Calculations on HfMgZn (P4/nmm, No. 129) with PET-OMat-S (machine-learned potential) yield a softest optical mode frequency at q = 0 (negative if unstable) of 87.03 1/cm. Calculations on C₁₈H₁₀F₂N₂O₄ (P-1, No. 2) with rVV10 yield a softest optical mode frequency at q = 0 (negative if unstable) of 58.67 1/cm. Calculations on MnAu3Cd (P21/m) with PBEsol yield a softest optical mode frequency at q = 0 (negative if unstable) of 44.76 1/cm. Calculations on In₂Li₂P₂Sr (R-3m, No. 166) with MACE-MPA-0 (machine-learned potential) yield a softest optical mode frequency at q = 0 (negative if unstable) of 40.67 1/cm. Calculations on C₁₄H₁₂F₄Br₂N₂ (P2₁/c, No. 14) with rVV10 yield a softest optical mode frequency at q = 0 (negative if unstable) of 28.29 1/cm. With SevenNet-0 (machine-learned potential), we obtain for FeNi₅Pd (Imm2, No. 44) a softest optical mode frequency at q = 0 (negative if unstable) of 62.49 1/cm. With rev-vdW-DF2, we obtain for Cu₂MoSe₄ (I-42m, No. 121) a softest optical mode frequency at q = 0 (negative if unstable) of 73.62 1/cm. Calculations on Sc₃Sn₂Ta (P-3m1, No. 164) with PET-OMAD-S (machine-learned potential) yield a softest optical mode frequency at q = 0 (negative if unstable) of 84.59 1/cm. Calculations on AuTi₂V (Ama2, No. 40) with PBEsol yield a softest optical mode frequency at q = 0 (negative if unstable) of 101.0 1/cm. With PET-OMat-S (machine-learned potential), we obtain for MgNiSc₂ (P4/mmm, No. 123) a softest optical mode frequency at q = 0 (negative if unstable) of 131.1 1/cm. With PET-MAD-S 1.6 (machine-learned potential), we obtain for CsF₄Sb (C2, No. 5) a softest optical mode frequency at q = 0 (negative if unstable) of 54.33 1/cm. With MACE-MPA-0 (machine-learned potential), we obtain for AlIn₄P₃Sb₂ (Imm2, No. 44) a softest optical mode frequency at q = 0 (negative if unstable) of 36.25 1/cm.